First-principles data

With r2SCAN+rVV10, we obtain for CsCe(BO3)(CO3) in P-1 a density of 4.52 g/cm3, an energy above the lowest-energy combination of other phases of 29 meV per atom and an atomization energy per atom of 6.19 eV/atom.
With r2SCAN meta-GGA, we obtain for the tungsten gallium silicide WGaSi in P4/nmm, tetragonal a calculated energy band gap of 0.00 eV.
Calculations on the (110) facet of Sr3BiMnFeTa2O12 in Cc, monoclinic with r2SCAN meta-GGA (remark: may be polar) yield a surface formation energy of 0.91 J m⁻².
Calculations on the samarium europium nickel carbide Sm4EuNi3C in Cmcm, orthorhombic with r2SCAN meta-GGA (remark: 4f moments left out; the magnetic order is undecided) yield a magnetic moment of 0.89 μB per atom.